At the DD-r2SCANH level, triclinic Hg4Pb2Se3S3 (P1, No. 1) (+3% biaxial strain in the (001) plane, other dimensions held) shows a theoretical bandgap energy of 1.98 eV.
At the r2SCAN level, Ni3Si (I4/mmm) shows a ρλ figure of merit for basal-plane transport of 12.52 10⁻¹⁶ Ω m², a product of resistivity and electron mean free path along the c direction of 5.212 10⁻¹⁶ Ω m² and an E − E(Pm-3m) of 46.56 meV atom⁻¹.
At the LDA (VWN) level, cubic lanthanum ferrite (Pm-3m, No. 221) shows a total magnetic moment per atom of 0.58 μB per atom. Experimentally, LaFeO3 (orthorhombic perovskite, Pnma) has a saturation moment per atom of 0.0088 μB (single crystal, in a saturating field, weak ferromagnetic moment of canted antiferromagnet, bulk).
According to PBEsol, cubic RuZrSe (F-43m, No. 216) has a theoretical bandgap energy of 0.00 eV.
According to LDA, rhombohedral AlGa4N2As3 (R3m, No. 160) has a DOS near EF (about ±0.2 eV) of 0.114 states/eV per atom.
At the r2SCAN level, RbK4AgO2Te (P4/mmm) (remark: doubtful) shows an electron band mass of 1.18 mₑ.
According to LDA, cubic Nb2SrBaO6 (Fm-3m, No. 225) (at 5 GPa) has a DOS near EF (about ±0.2 eV) of 0.234 states/eV per atom.
According to PBEsol, Pt3RhCu2Al6 (I4mm) has a V/N of 13.7 A^3/atom.
According to GW (G0W0@PBE), tetragonal ZrSrN2 (P4/nmm, No. 129) has a theoretical direct band gap of 2.207 eV.
At the N12 level, NbAs (I41md) (+3.6% shear strain between [100] and [001]) shows an energy difference ΔE with respect to the unstrained lattice of 6.171 meV atom⁻¹ and a τ of 3.507 GPa.
At the PET-MAD-S 1.6 (machine-learned potential) level, trigonal Zn4Cd2S3Se3 (P3m1, No. 156) shows an enthalpy of formation of -0.85 eV/atom.
At the HSE06 level, trigonal PtHf3S3Se5 (P3m1, No. 156) (+1% biaxial strain in the (0001) plane) shows a theoretical bandgap energy of 0.90 eV.
At the PET-MAD-S 1.6 (machine-learned potential) level, CdZn5S4Se2 (P3m1) (+4.5% shear strain between [0001] and [11-20]) shows an energy difference ΔE with respect to the unstrained lattice of 3.148 meV atom⁻¹ and a τ of 1.046 GPa.
According to SCAN+rVV10, orthorhombic CuLi4NBrCl (Imm2, No. 44) has an enthalpy of formation of -1.20 eV/atom.
At the HSE06 level, RbLiCd3O4 (Cm) shows a lattice parameter a of 12.01 Å, a b-axis lattice constant of 3.682 Å, a c-axis lattice parameter of 8.703 Å, a ρ_calc of 5.841 g/cm3, a mean distance to the closest neighbouring atom of 2.180 Å and a conventional-cell β of 133.2 deg.
At the MACE-MPA-0 (machine-learned potential) level, tetragonal CuNa4RbO2Se (P4/mmm, No. 123) shows an elastic modulus C44 of 9.76 GPa, an isotropic Poisson ratio (VRH) of 0.293, a longitudinal wave velocity of the polycrystalline aggregate of 4.567 km s⁻¹, a polycrystalline transverse sound velocity of 2.471 km s⁻¹ and a Debye temperature from elastic constants of 289.2 K.
At the PET-OMAD-S (machine-learned potential) level, hexagonal NbTa3Hf2N6 (P-6m2, No. 187) shows a G_Hill of 154.1 GPa, a Hill-averaged Young's modulus of 391.5 GPa, an elastic modulus C11 of 492.1 GPa, an elastic modulus C12 of 180.6 GPa, an elastic modulus C13 of 180.6 GPa and an elastic modulus C33 of 487.1 GPa.
At the r2SCAN level, tetragonal CuNb2 (I4/mcm, No. 140) shows a ρ_calc of 8.618 g/cm3, a mean distance to the closest neighbouring atom of 2.588 Å, a lattice parameter a of 6.304 Å, a c-axis lattice parameter of 4.837 Å and an average distance from the Cu site to its 10 nearest neighbors of 2.622 Å.
According to PBEsol, monoclinic SnO2 (tin dioxide) (Cc, No. 9) has a direction-averaged optical dielectric constant of 3.036 and a long-wavelength index of refraction (isotropic average) of 1.742. In experiments on SnO2 (rutile, P42/mnm), the electronic permittivity is 4 and the refractive index is 2 (approximate).
According to r2SCAN+rVV10, trigonal ZnGeTe2 (P3m1, No. 156) has an enthalpy of formation of -0.24 eV/atom.
At the r2SCAN level, rhombohedral MoNb3S8 (R3m, No. 160) (remark: doubtful: it includes the strain energy of another functional's geometry) shows an enthalpy of formation of -1.16 eV/atom.
At the HISS level, orthorhombic Ti2C (dititanium carbide) (Cmcm, No. 63) shows a DOS near EF (about ±0.2 eV) of 0.295 states/eV per atom.
At the r2SCAN level, Al5P2Sb3 (C2) shows a direction-averaged optical dielectric constant of 9.361 and a long-wavelength index of refraction (isotropic average) of 3.060.
At the HSE06 level, monoclinic Pb2ZrTiO6 (PZT 50/50) (Cm, No. 8) (-4.5% biaxial strain in the (010) plane) (remark: without LO-TO splitting) shows a highest phonon wavenumber at q = 0 (without LO–TO splitting) of 841 1/cm.